Formula  Space group  Case  Method  Result
MgGeP2O8  C2/m  +2% uniaxial strain along [001]  LDA  elastic strain energy 1.488 meV/atom; applied uniaxial stress (σ > 0 for tension) 2.292 GPa
Ag5BrI4  I4/mmm  biaxial ε∥ = +2%, (110) plane  PBEsol  elastic strain energy 4.464 meV/atom; avg. in-plane stress (+ = tension) 1.283 GPa
BeZnSe2  P-4m2  -2% axial strain in the [001] direction  r2SCAN  elastic strain energy 1.838 meV/atom; applied uniaxial stress (σ > 0 for tension) -1.495 GPa
Ba3Hf2O7  I4/mmm  biaxial ε∥ = +1.5%, (100) plane  r2SCAN  elastic strain energy 6.157 meV/atom; avg. in-plane stress (+ = tension) 4.000 GPa